Calculated properties

Within Boltzmann equation in r2SCAN, tetragonal Bi₂ZnO₆ (bismuth zinc oxide) [P4₂/mnm] (temperature: 300, grain: 50) is found to have an average phonon linewidth-to-frequency ratio at 300 K from the Boltzmann transport equation with r2SCAN of 1.84 % and a fractional contribution of intermode tunnelling to κph at T = 300 K from the phonon Boltzmann equation in r2SCAN of 4.41 %.